Calculated properties

| Formula | System | Functional | Remark | Energy of the initial state relative to the neutral passivated site alone and H2 in the gas [eV] | Energy of the transition state relative to the neutral passivated site alone and H2 in the gas [eV] | Energy of the final state relative to the neutral passivated site alone and H2 in the gas [eV] |
|---|---|---|---|---|---|---|
| dangling bond of N3≡Si• type near the Si₃N₄ interface with both polar faces of GaN | 1.0 Å into the amorphous Si3N4 from interface 2, the N face, (000-1), of GaN against Si3N4, total charge 0, reaction: Si-H + H′2 → Si-H′ + HH′ | r2SCAN+rVV10 | one path at one site in one model; not checked against measurements | 0.73 | 2.47 | 0.01 |